OH-terminated amorphous Al2O3 (7.2 OH nm⁻²), MoOCl4 adsorbed on a full inhibitor layer of acetic acid (bound by AcOH + OH* → C2H3O2* + H2O; 5.4 per nm²), less one molecule per cell,, 1.11 nm² surface unit cell; optB88-vdW//r²SCAN+rVV10 (remark: not checked against measurements; includes a rearrangement of the surface; one patch of a glass that a learned potential made; the reference layer relaxed to a lower form; the slab has a lower form); molecular adsorption energy (negative if bound) -0.99 eV
amorphous Ga-Zn oxide (Ga:Zn = 1:1), O atom (bonded to 1 Ga and 3 Zn; 2.66 Å from the defect) at interstitial H (charge -1; as H on metal; nearest metals Zn at 1.6 Å, Ga at 2.6 Å, Zn at 2.6 Å, Zn at 3.0 Å and Ga at 3.1 Å); HSE06 on r²SCAN geometries (remark: such values missed their lab check; a learned potential made the glass; usually not the lowest form at this charge); quadrupole coupling C_Q of ¹⁷O 1.99 MHz
alpha-quartz SiO2 [P3221], N interstitial, spin-polarized, total moment 1 μB at charge state 0 and 0 μB at charge state -1; hybrid DFT (HSE06) (remark: such energies were too low in their lab check); vertical emission energy if radiative (electron capture at charge 0) 0.88 eV; vertical photoionization energy (electron release from charge -1) 5.45 eV; vertical emission energy if radiative (hole capture at charge -1) 2.37 eV; vertical photoionization energy (hole release from charge 0) 6.94 eV
reaction Ru(CH2CHCH2)2* + O* → Ru(CH2CHCH2)* + CH2CHCH2O* on the Ru(0001) surface; harmonic transition-state theory on optB88-vdW//rev-vdW-DF2 (remark: the same calculation in rev-vdW-DF2 missed its lab check on barriers; the path may rise further; a lower path, on which other bonds change too, may exist; the barrier may be far too high, as the path may not begin at the reactant's lowest pose; only an estimate, as no saddle converged); log10 of the forward rate constant in s⁻¹ (200 °C, per site at unit coverages) -4.7; log10 of the forward rate constant in s⁻¹ (300 °C, per site at unit coverages) -1.4; log10 of the forward rate constant in s⁻¹ (400 °C, per site at unit coverages) 0.9; log10 of the backward rate constant in s⁻¹ (300 °C, per site at unit coverages) 5.2
CoCp2 adsorbed on Si(100)-(2×1), with one H on each dimer atom, coverage 0.85 per nm², intact; HSE06-D3//r²SCAN+rVV10 (remark: not checked against measurements; the gap nearly closes, so it's sensitive to the cell and method); adsorption energy (negative if bound) -0.59 eV
orthorhombic Si2ON2 [Cmc21], Au interstitial; DFT (r2SCAN) (remark: this charge state isn't settled); Bader charge of the Au atom (defect charge -3) -1.03 e
MoO2I2(ads) → MoO2I(ads) + I(ads) on Mo(110) at a B precoverage of 23.2 nm⁻², 1.12 nm² surface supercell; harmonic transition-state theory on r²SCAN+rVV10//rev-vdW-DF2 (remark: the same calculation in rev-vdW-DF2 missed its lab check on clean surfaces' barriers; the path may rise further; only an estimate, as no saddle converged; may be too fast, as any rise to the separated fragments isn't counted); log10 of the forward rate constant in s⁻¹ (200 °C) 9.9; log10 of the forward rate constant in s⁻¹ (300 °C) 10.3; log10 of the forward rate constant in s⁻¹ (400 °C) 10.6; log10 of the reaction probability per collision from the gas (300 °C) 0.0
rutile GeO2 [P42/mnm], Al on Ge's site next to a vacancy of O, charge +1, atom: O with 2 Ge at 1.80 to 2.04 Å and 1 Al at 1.83 Å, 1.8 Å from the defect; PBEsol ΔSCF on r²SCAN geometries (remark: such values missed their lab check); core-level O 1s binding-energy shift (relative to the perfect crystal) 0.45 eV
*CH3CHCH3 → *CH3CCH3 + *H on C54-TiSi2(111) (Si-terminated); rev-vdW-DF2 (remark: this method missed its lab check); activation barrier from the adsorbed reactant 0.92 eV
amorphous InGaZnO4 (cooled at 3 K/ps), O atom (bonded to 2 In and 1 Ga at 1.84 to 2.17 Å), defect-free, quenched sample 1; LAK on r²SCAN geometries (remark: such values missed their lab check; a learned potential made the glass); quadrupole coupling C_Q of ¹⁷O 4.86 MHz
3C-SiC [F-43m], Cu on Si's site, neutral, 3 unpaired electrons, 1e20 defects/cm³; HSE06 (partly with r²SCAN force constants) + T-matrix and Boltzmann transport (remark: the same calculation in r2SCAN missed its lab check; leaves out scattering by the defect's spin or reorientation; from a small supercell, whose images affect the defect strongly); mean phonon-defect scattering rate from the force-constant change alone (2 THz) 0.099 ns⁻¹; mean phonon-defect scattering rate from the force-constant change alone (3 THz) 0.54 ns⁻¹; mean phonon-defect scattering rate from the force-constant change alone (4 THz) 1.9 ns⁻¹; mean phonon-defect scattering rate from the force-constant change alone (6 THz) 21 ns⁻¹; mean phonon-defect scattering rate from the force-constant change alone (8 THz) 140 ns⁻¹; mean phonon-defect scattering rate from the force-constant change alone (12 THz) 96 ns⁻¹
the reaction BH2* → BH* + H* on Ir(211); rev-vdW-DF2; B-H distance in the transition state (breaking bond) 1.67 Å; magnitude of the transition state's imaginary frequency (rigid slab) 488 cm-1; net Bader charge on the adsorbate in the transition state 0.20 e; zero-point correction to the forward barrier -0.04 eV